{"formula": "rutile SnO2", "sg": "P42/mnm, tetragonal", "case": "Ti at the Sn position (TiSn), charge 0, atom: O with 1 Ti at 2.00 Å and 2 Sn at 2.08 Å, 2.0 Å from the defect", "xc": "HSE06 ΔSCF on r²SCAN geometries", "remark": "such values missed their lab check", "ΔBE(O 1s) vs. defect-free bulk [eV]": -0.28}
{"formula": "gas-phase reaction La(iPr-amd)3 + H2O → La(OH)(iPr-amd)2 + HiPr-amd", "case": "iPr-amd: N,N'-diisopropylacetamidinato", "xc": "ωB97M(2)//PBE0-D3(BJ)", "remark": "not checked against measurements; the saddle lies below the separated products; the reactants first form a complex; the barrier from the reactants' complex may be much higher", "one-step enthalpic barrier at 298 K, measured from the isolated reactants [kJ mol⁻¹]": -61.7}
{"formula": "dissociation of adsorbed Al(CH3)3 into adsorbed Al(CH3)2 and CH3 on Al-terminated θ-CuAl2(001) with 1.6 preadsorbed acetylacetonate ligands per nm²", "case": "1.83 nm² cell, acac: acetylacetonate", "xc": "harmonic transition-state theory on rev-vdW-DF2", "remark": "this method missed its lab check on clean surfaces' barriers; the surface itself rearranges; may be too fast, as any rise to the separated fragments isn't counted", "log10(k_1/s⁻¹), forward step, T = 200 °C": 8.0, "log10(k_1/s⁻¹), forward step, T = 300 °C": 8.7, "log10(k_1/s⁻¹), forward step, T = 400 °C": 9.1}
{"formula": "gas-phase reaction cyclo[C(CH2CH3)CH2CH2CH2CH] → cyclo[C(CH2)CH2CH2CH2CH] + CH3", "xc": "a collision-limit estimate on ωB97M(2)//PBE0-D3(BJ) with Lindemann falloff", "remark": "not checked against measurements", "decadic logarithm of the maximum rate coefficient in s⁻¹ at 300 °C in 100 Pa of N2": -10.4}